Simulation summary

Crystal  Symmetry  Method  G [GPa]  Young's modulus (Y) [GPa]  ν  Mass density [g/cm^3]  Bulk modulus [GPa]  Elastic anisotropy (universal index)
Na3RuH7  P42/mnm  r2SCAN  19.1  47.5  0.24  2.50  30.7  0.21
SrTe₂  Pnma  r2SCAN+rVV10  25.1  62.3  0.24  5.76  40.0  0.39